NbCoAl [Pnma] / r2SCAN / volumetric mass density: 6.97 g/cm^3 / formation energy ΔE$_{cp}$ relative to the most competing phases: 86 meV/atom / atomization energy per atom: 5.28 eV atom⁻¹ / density of states at the Fermi level: 0.58 per eV per atom
Hg$_2$Pt$_3$Se [I4/mmm] / r2SCAN / bulk modulus: 61 GPa
La4FeIr5 [Pmna] / r2SCAN / modulus of rigidity: 21 GPa / Young's modulus: 59 GPa
(011)-oriented Ga$_2$Ni$_3$GeSi$_3$ surface [Cm] / RPA, on RPBE's structures / H adsorption energy (RPA): -0.25 eV
(20$\bar{2}$1)-oriented Ga$_7$Hf$_{10}$ surface [P$\bar{3}$1m] / r2SCAN / work function φ: 3.9 eV
MnNb11As2Te14 [Pm], (10-1) surface / r2SCAN / surface energy γ: 0.5 J/m²
(001)-oriented ZnAgTe$_2$ surface [I$\bar{4}$2d] / r2SCAN / surface energy γ: 0.2 J/m²
TcWTaC$_2$N [Amm2] / r2SCAN / enthalpy of formation: -0.5 eV atom⁻¹
Sc$_8$CaSiS$_{10}$ [P$\bar{1}$] / r2SCAN / modulus of rigidity: 53 GPa / Young's modulus: 128 GPa
(111)-oriented D022 Pd$_3$Ta surface [I4/mmm] / r2SCAN / work function φ: 4.5 eV
(001)-oriented GaZn$_8$LiSe$_2$S$_8$ surface [P2$_1$] / G0W0@r2SCAN, with the vacuum from r2SCAN / IP (G0W0): 6.88 eV / electron affinity from one-shot GW: 3.61 eV
(110)-oriented Pt$_8$V surface [I4/mmm] / PBEsol / surface energy γ: 2.1 J/m²